Within r2SCAN, interstitial H in amorphous InGaZnO4 of low density (5.53 g/cm³) (charge -1, as a hydroxyl whose O is bonded to Zn at 1.94 Å, Ga at 2.02 Å, with the next O 2.25 Å from H) (remark: a learned potential made the glass; this method's wavenumbers just missed their lab check) is found to have a harmonic O–H stretch wavenumber of 3763 cm^-1, a length of the O–H bond of 0.964 Å and a q_Bader(H) of 0.56 e.